First-principles data

With PET-OMat-S (machine-learned potential), we obtain for Zn4As3 [R-3m] (remark: doubtful: it relaxed to a cell whose proportions differ from the given one's by over 8%) a V/N of 18.6 Å3/atom.